PET-OMAD-S+D3(BJ) (machine-learned potential) run on indium aluminum arsenide (In2Al3As5) (#160), +1% (0001) biaxial strain finished: energy difference ΔE with respect to the unstrained lattice = 1.999 meV/atom, average in-plane normal stress (+ tensile, − compressive) = 1.306 GPa
PET-OMAD-S+D3(BJ) (machine-learned potential) run on 2H-WSe2 (#194), +3% (0001) biaxial strain finished: energy difference ΔE with respect to the unstrained lattice = 25.84 meV/atom, average in-plane normal stress (+ tensile, − compressive) = 6.968 GPa
PET-OMat-S (machine-learned potential) run on Na5Cl4Br (#166), -1.5% (0001) biaxial strain finished: energy difference ΔE with respect to the unstrained lattice = 1.409 meV/atom, average in-plane normal stress (+ tensile, − compressive) = -0.648 GPa
SevenNet-l3i5 (machine-learned potential) run on M'-type TaLuO4, uniaxially strained by +1% along [010] finished: energy difference ΔE with respect to the unstrained lattice = 0.349 meV/atom, tension-positive uniaxial stress = 0.927 GPa